Computed values

Crystal	Symmetry	Case	Method	Remark	Result
2H-MoS2	P63/mmc, No. 194	C interstitial defect (C_{i})	DD-RSH-CAM	a lower state may be missing; this method missed its lab check on levels	no-phonon line energy for hole trapping by the defect in charge state -1 0.74 eV; Franck–Condon shift for hole capture at charge -1 0.54 eV; average vibrational quantum for hole capture by a center of charge -1 26 meV; Huang–Rhys factor S (lower bound, hole capture, q = -1) 20.5; classical hole capture barrier from the configuration coordinate diagram (initial charge -1) 0.02 eV
Si2ON2	Cmc21, No. 36	Cl interstitial defect (Cl_{i})	r²SCAN with HSE06 band edges	a lower state may be missing	zero-phonon line (ZPL) for electron capture at q = 0 4.60 eV; Franck–Condon relaxation energy on electron trapping by the 0 charge state 1.40 eV; average phonon energy for electron capture in charge state 0 72 meV; S (Huang–Rhys, lower bound) for e⁻ capture at q = 0 19.4; classical electron capture barrier ΔEb (initial charge 0) 1.83 eV; emission bandwidth at 300 K for electron capture by a center of charge 0 0.79 eV
sphalerite ZnSe	-	Sb-for-Zn substitution (SbZn)	r²SCAN with HSE06 band edges	-	no-phonon line energy for hole trapping by the defect in charge state 0 1.82 eV; Franck–Condon shift for hole capture at charge 0 0.53 eV; average vibrational quantum for hole capture by a center of charge 0 14 meV; Huang–Rhys factor S (lower bound, hole capture, q = 0) 37.2; classical hole capture barrier from the configuration coordinate diagram (initial charge 0) 0.78 eV; spectral width of the emission at T = 300 K (h⁺ capture, initial q = 0) 0.40 eV
InAl3P4	P-43m, No. 215	Ag-for-Al substitution (AgAl), ordered phase of the alloy	DD-RSH-CAM	-	zero-phonon line (ZPL) for electron capture at q = -1 1.26 eV; Franck–Condon relaxation energy on electron trapping by the -1 charge state 0.18 eV; average phonon energy for electron capture in charge state -1 34 meV; S (Huang–Rhys, lower bound) for e⁻ capture at q = -1 5.3; classical electron capture barrier ΔEb (initial charge -1) 1.60 eV; peak photon energy emitted if electron capture by the -1 charge state is radiative 1.08 eV
4H-SiC	P63mc	Be on C's site, on the 2a site with 4 Si neighbours at a mean 1.89 Å	DD-RSH-CAM	-	no-phonon line energy for hole trapping by the defect in charge state -1 1.81 eV; Franck–Condon shift for hole capture at charge -1 0.39 eV; average vibrational quantum for hole capture by a center of charge -1 83 meV; Huang–Rhys factor S (lower bound, hole capture, q = -1) 4.7; classical hole capture barrier from the configuration coordinate diagram (initial charge -1) 1.28 eV; luminescence peak if a centre of charge -1 captures a hole radiatively 1.42 eV
α-Si3N4	-	Ca-for-Si substitution (CaSi), Wyckoff 6c, CN = 4 (N), d_avg = 1.74 Å	DD-RSH-CAM	-	zero-phonon line (ZPL) for electron capture at q = -1 3.73 eV; Franck–Condon relaxation energy on electron trapping by the -1 charge state 1.04 eV; average phonon energy for electron capture in charge state -1 92 meV; S (Huang–Rhys, lower bound) for e⁻ capture at q = -1 11.3; classical electron capture barrier ΔEb (initial charge -1) 1.75 eV; peak photon energy emitted if electron capture by the -1 charge state is radiative 2.69 eV
rutile MgF2	-	N-for-F substitution (NF)	DD-RSH-CAM	-	zero-phonon line (ZPL) for electron capture at q = +1 8.54 eV; Franck–Condon relaxation energy on electron trapping by the +1 charge state 7.16 eV; average phonon energy for electron capture in charge state +1 81 meV; S (Huang–Rhys, lower bound) for e⁻ capture at q = +1 88.0; classical electron capture barrier ΔEb (initial charge +1) 0.07 eV
2H-MoTe2	P63/mmc	Sn on Te's site	DFT-HSE06	-	no-phonon line energy for hole trapping by the defect in charge state -1 0.69 eV; Franck–Condon shift for hole capture at charge -1 0.32 eV; average vibrational quantum for hole capture by a center of charge -1 11 meV; Huang–Rhys factor S (lower bound, hole capture, q = -1) 30.7; classical hole capture barrier from the configuration coordinate diagram (initial charge -1) 0.11 eV; luminescence peak if a centre of charge -1 captures a hole radiatively 0.37 eV
t-ZrO2	-	Cr interstitial defect (Cr_{i})	DFT-HSE06	a lower state may be missing; this method missed its lab check on levels	no-phonon line energy for hole trapping by the defect in charge state +2 3.89 eV; Franck–Condon shift for hole capture at charge +2 1.02 eV; average vibrational quantum for hole capture by a center of charge +2 64 meV; Huang–Rhys factor S (lower bound, hole capture, q = +2) 16.0; classical hole capture barrier from the configuration coordinate diagram (initial charge +2) 2.02 eV; luminescence peak if a centre of charge +2 captures a hole radiatively 2.87 eV
bixbyite In2O3	Ia-3	Ni on In's site, on the 8a site with 6 O neighbours at a mean 2.18 Å	DFT-HSE06	this method missed its lab check on levels	no-phonon line energy for hole trapping by the defect in charge state -1 1.44 eV; Franck–Condon shift for hole capture at charge -1 0.88 eV; average vibrational quantum for hole capture by a center of charge -1 45 meV; Huang–Rhys factor S (lower bound, hole capture, q = -1) 19.5; classical hole capture barrier from the configuration coordinate diagram (initial charge -1) 0.09 eV
CaF2	Fm-3m, No. 225	Na interstitial defect (Na_{i})	DFT-HSE06	a lower state may be missing; the carriers may be the host's own; this method missed its lab check on levels	no-phonon line energy for hole trapping by the defect in charge state 0 9.01 eV; Franck–Condon shift for hole capture at charge 0 1.59 eV; average vibrational quantum for hole capture by a center of charge 0 46 meV; Huang–Rhys factor S (lower bound, hole capture, q = 0) 34.4; classical hole capture barrier from the configuration coordinate diagram (initial charge 0) 8.64 eV; luminescence peak if a centre of charge 0 captures a hole radiatively 7.42 eV
corundum (Al2O3)	-	P-for-O substitution (PO)	r²SCAN with HSE06 band edges	this method missed its lab check on levels	no-phonon line energy for hole trapping by the defect in charge state -1 4.60 eV; Franck–Condon shift for hole capture at charge -1 1.18 eV; average vibrational quantum for hole capture by a center of charge -1 86 meV; Huang–Rhys factor S (lower bound, hole capture, q = -1) 13.8; classical hole capture barrier from the configuration coordinate diagram (initial charge -1) 2.48 eV; spectral width of the emission at T = 300 K (h⁺ capture, initial q = -1) 0.78 eV
2H-WSe2	P63/mmc, No. 194	As-for-W substitution (AsW)	DFT-HSE06	this method missed its lab check on levels	zero-phonon line (ZPL) for electron capture at q = 0 0.95 eV; Franck–Condon relaxation energy on electron trapping by the 0 charge state 0.03 eV; peak photon energy emitted if electron capture by the 0 charge state is radiative 0.93 eV; emission bandwidth at 300 K for electron capture by a center of charge 0 0.09 eV
zinc-blende InP	F-43m, No. 216	As-for-In substitution (AsIn)	DFT-HSE06	-	zero-phonon line (ZPL) for electron capture at q = +2 0.81 eV; Franck–Condon relaxation energy on electron trapping by the +2 charge state 0.27 eV; average phonon energy for electron capture in charge state +2 32 meV; S (Huang–Rhys, lower bound) for e⁻ capture at q = +2 8.6; classical electron capture barrier ΔEb (initial charge +2) 0.26 eV; peak photon energy emitted if electron capture by the +2 charge state is radiative 0.54 eV
β-Ga2O3	-	Cu interstitial defect (Cu_{i})	DD-RSH-CAM	a lower state may be missing; this method missed its lab check on levels	no-phonon line energy for hole trapping by the defect in charge state +1 3.38 eV; Franck–Condon shift for hole capture at charge +1 1.41 eV; average vibrational quantum for hole capture by a center of charge +1 54 meV; Huang–Rhys factor S (lower bound, hole capture, q = +1) 26.3; classical hole capture barrier from the configuration coordinate diagram (initial charge +1) 0.69 eV; luminescence peak if a centre of charge +1 captures a hole radiatively 1.97 eV
GaAl7N8	Cm	interstitial Ni, an ordered alloy	DD-RSH-CAM	a lower state may be missing; this method missed its lab check on levels	no-phonon line energy for hole trapping by the defect in charge state +1 3.16 eV; Franck–Condon shift for hole capture at charge +1 1.18 eV; luminescence peak if a centre of charge +1 captures a hole radiatively 1.98 eV; spectral width of the emission at T = 300 K (h⁺ capture, initial q = +1) 0.73 eV
Ge4Se3S	P-1	Al on Ge's site, an ordered alloy, on the 2i site with 1 S + 2 Se neighbours at a mean 2.53 Å	DFT-HSE06	a charge may not be stable; not checked against measurements	zero-phonon line (ZPL) for electron capture at q = 0 0.75 eV; Franck–Condon relaxation energy on electron trapping by the 0 charge state 0.48 eV; average phonon energy for electron capture in charge state 0 21 meV; S (Huang–Rhys, lower bound) for e⁻ capture at q = 0 22.7; classical electron capture barrier ΔEb (initial charge 0) 0.04 eV
wurtzite AlN	P63mc, No. 186	Cd-for-Al substitution (CdAl)	DFT-HSE06	not checked against measurements	zero-phonon line (ZPL) for electron capture at q = 0 4.62 eV; Franck–Condon relaxation energy on electron trapping by the 0 charge state 0.61 eV; average phonon energy for electron capture in charge state 0 77 meV; S (Huang–Rhys, lower bound) for e⁻ capture at q = 0 7.9; classical electron capture barrier ΔEb (initial charge 0) 6.63 eV; peak photon energy emitted if electron capture by the 0 charge state is radiative 4.01 eV
2H-WS2	P63/mmc	Ge on W's site	r²SCAN+rVV10 with HSE06 band edges	-	no-phonon line energy for hole trapping by the defect in charge state -2 0.92 eV; Franck–Condon shift for hole capture at charge -2 0.04 eV; spectral width of the emission at T = 300 K (h⁺ capture, initial q = -2) 0.10 eV
inverse spinel Zn2SnO4	P4122, No. 91	Pb-for-Zn substitution (PbZn), Wyckoff 4c, CN = 4 (O), d_avg = 1.99 Å	DFT-HSE06	-	zero-phonon line (ZPL) for electron capture at q = +2 1.74 eV; Franck–Condon relaxation energy on electron trapping by the +2 charge state 0.91 eV; average phonon energy for electron capture in charge state +2 71 meV; S (Huang–Rhys, lower bound) for e⁻ capture at q = +2 12.9; classical electron capture barrier ΔEb (initial charge +2) 0.19 eV; peak photon energy emitted if electron capture by the +2 charge state is radiative 0.82 eV
hexagonal La2O3	P-3m1	interstitial Mo	DD-RSH-CAM	a lower state may be missing; this method missed its lab check on levels	zero-phonon line (ZPL) for electron capture at q = +4 3.50 eV; Franck–Condon relaxation energy on electron trapping by the +4 charge state 2.70 eV; average phonon energy for electron capture in charge state +4 38 meV; S (Huang–Rhys, lower bound) for e⁻ capture at q = +4 70.3; classical electron capture barrier ΔEb (initial charge +4) 0.06 eV
ZnInGaO4	R3m, No. 160	Rh-for-In substitution (RhIn)	r²SCAN with HSE06 band edges	-	zero-phonon line (ZPL) for electron capture at q = +1 1.66 eV; Franck–Condon relaxation energy on electron trapping by the +1 charge state 0.63 eV; average phonon energy for electron capture in charge state +1 62 meV; S (Huang–Rhys, lower bound) for e⁻ capture at q = +1 10.2; classical electron capture barrier ΔEb (initial charge +1) 0.41 eV; emission bandwidth at 300 K for electron capture by a center of charge +1 0.51 eV
HfO2	Pca21, No. 29	Pd interstitial defect (Pd_{i})	DFT-HSE06	a lower state may be missing; this method missed its lab check on levels	zero-phonon line (ZPL) for electron capture at q = +1 3.14 eV; Franck–Condon relaxation energy on electron trapping by the +1 charge state 1.41 eV; average phonon energy for electron capture in charge state +1 60 meV; classical electron capture barrier ΔEb (initial charge +1) 0.53 eV; peak photon energy emitted if electron capture by the +1 charge state is radiative 1.73 eV; emission bandwidth at 300 K for electron capture by a center of charge +1 0.76 eV
rhombohedral YOF	R-3m	P on F's site	r²SCAN with HSE06 band edges	-	no-phonon line energy for hole trapping by the defect in charge state 0 3.34 eV; Franck–Condon shift for hole capture at charge 0 1.09 eV; average vibrational quantum for hole capture by a center of charge 0 58 meV; Huang–Rhys factor S (lower bound, hole capture, q = 0) 18.6; classical hole capture barrier from the configuration coordinate diagram (initial charge 0) 1.16 eV; spectral width of the emission at T = 300 K (h⁺ capture, initial q = 0) 0.66 eV